DFT results

At the r2SCAN+rVV10 level, the band of the bend of OH bonded to Hf and Si (one mode per cell) at the reacting site after the step Hf-O-H* + SiH3(NiPr2) → Hf-O-SiH3* + HNiPr2 (earlier: HfCl4 binds at O-H and loses Cl as HCl, then H2O replaces the grafted group's Cl with OH, releasing HCl (three times)) on OH-terminated α-cristobalite SiO2(101) with 4.9 single Si-OH groups per nm² (slab model with a cell area of 1.6 nm²) (remark: not checked against measurements; the product may have lower forms) shows an IR intensity per cell from the dynamic dipole normal to the surface of 1.4 km/mol.